DFT results

When wolframite-type ScTaO4 (space group #13) is calculated with r²SCAN+rVV10, the r2SCAN+rVV10 work of adhesion Wad with Ag(001) is 0.68 J m-2, the Ag(001) interface energy σ_int from r2SCAN+rVV10 is 1.84 J m-2 and the adhesion-to-cohesion ratio for contact with silver (001) at the r²SCAN-rVV10 level is 0.27.

We ran r²SCAN+rVV10 on Y2Hf2O5Se2 (space group I4/mmm) (partner: Ag(001), face: (0 0 1)) and found that its r2SCAN+rVV10 work of adhesion Wad with Ag(001) is 0.65 J m-2.